Calculations on CH₄/C49-TiSi₂(021) (Si-terminated, a < c < b) with RPBE//rev-vdW-DF2 (remark: the same calculation in rev-vdW-DF2 missed its lab check) yield an E_ads (negative if bound) of 0.05 eV.

With optB88-vdW//r²SCAN+rVV10, we obtain for the reaction HCOOH → CHO2* + H* (by C-H scission) on clean (0001) facet of Ru (1.01 nm² periodic slab model) (remark: not checked against measurements) an E(adsorbed products) − E(separated reactants), with the surface annealed of -1.38 eV.